First-principles data

With r²SCAN+rVV10, we obtain for the etch step *Al + *OH + HBr(g) → *Al-Br + H2O(g) (HBr turning OH into H2O) on AlN(0001) with 0.75 ML OH and 0.25 ML H2O on the top-layer Al sites (cell area 1.00 nm²) (remark: not checked against measurements; other bonds change too; the polar slab has an unscreened field; the surface is metastable, as it has a lower form) a reaction energy from separated reactants to separated products of -0.26 eV, an energy of the adsorbed products relative to the separated reactants of -0.57 eV and an E_des of the gaseous product of 0.31 eV.